Simulation summary

Formula  Space group  Theory  Atomic volume [A^3/atom]
NiRh3Al5O  I-4m2  r2SCAN  13
HgMo₂Te₄  P3̄m1  HSE06+D3  24